Calculated properties

Q: What does rev-vdW-DF2 give for an ordered monolayer of the carboxylic acid C13H10O2 (R-COOH → RCOO* + ½ H2, R = biphenyl-4-yl) on clean Cu(111) (5.21 molecules/nm², 2 per cell) (remark: this kind of calculation missed its lab check; such tilts were far too large)?
A: The average cant angle of the tails, measured from the surface normal is 4.5 deg.